Computed values

* Bi2AsTe [R-3m], (10-10) surface, 3.9 Å film: r2SCAN+SOC (remark: doubtful: it includes the strain energy of another functional's geometry) specific surface energy 0.36 J/m²